- NbTiSbO6 (P-1, #2): r2SCAN+U relative mass loss Δm/m_0 for the first O2 release step 6.7 %
- Ca2FeIrO6 (calcium iron iridium oxide) (P2_1/c, #14): r2SCAN relative mass loss Δm/m_0 for the first O2 release step 1.3 %
- LiNiSnO4 (lithium nickel tin oxide) (Imma, #74): r2SCAN+U relative mass loss Δm/m_0 for the first O2 release step 3.2 %
- Ag2GeO3 (P212121): HSE06 relative mass loss Δm/m_0 for the first O2 release step 4.8 %